Calculated properties

Crystal	Symmetry	Case	Functional	Surface energy σ [J m-2]
InAu2Sb	R-3m	(11-20) surface, 10.4 Å film	DFT (PBEsol)	0.69